First-principles data

bare Cu(111) surface, reaction Ru(EtCp)2 → C14H17Ru* + H* (by C-H scission; Ru(EtCp)2 = bis(ethylcyclopentadienyl)ruthenium) at a full inhibitor layer of thiophene (bound by thiophene → C4H3S* + ½ H2; 4.7 per nm²), 1.48 nm² periodic slab model by r2SCAN+rVV10 (remark: not checked against measurements; a higher saddle may lie on the way; an unconfirmed saddle; the inhibitors move aside, over an unknown barrier) → TS energy relative to separated reactants 2.11 eV, activation energy E<sub>a</sub> referenced to the adsorbed state 2.94 eV, shift of the transition-state energy by the inhibitor, inhibited less uninhibited surface, each at its best site 2.15 eV
clean (100)-oriented TiN surface, reaction MoCl5 → MoCl4* + Cl* at a full inhibitor layer of p-toluidine (bound by toluidine → C7H8N* + ½ H2; 5.6 per nm²), less one molecule per cell,, 1.78 nm² periodic slab model by optB88-vdW//r2SCAN+rVV10 (remark: not checked against measurements; from a constrained structure, not a true saddle; the top may be a constrained point on the way into the layer) → TS energy relative to separated reactants 1.10 eV, shift of the transition-state energy by the inhibitor, inhibited less uninhibited surface, each at its best site 6.17 eV
SiO<sub>2</sub> (amorphous, dried, strained exposed Si, 1.4 free OH/nm²), reaction HfCl4 → HfCl3* + Cl* at a full inhibitor layer of (dimethylamino)trimethylsilane (bound by SiMe3(NMe2) → SiC3H9* + C2H6N*; 0.7 per nm²), 1.45 nm² periodic slab model by r2SCAN+rVV10 (remark: one patch of a glass that a learned potential made; the slab has a lower form) → Bader charge of the reacting Si atom at the transition state 3.24 e, Bader charge of the reacting O atom at the transition state -1.55 e, Bader charge of the reacting Hf atom at the transition state 2.52 e, Bader charge of the reacting Cl atom at the transition state -0.70 e
(110) face of tungsten with a half monolayer of atomic oxygen adsorbed in threefold hollow positions (2×1 periodicity), inhibitor layer of aniline (bound by aniline → C6H6N* + ½ H2), 1.70 nm² periodic slab model by r2SCAN+rVV10 (remark: this method missed its lab check on layers' densities and losses) → reaction energy per additional molecule on increasing the coverage from 0 to 0.6 nm⁻² -1.37 eV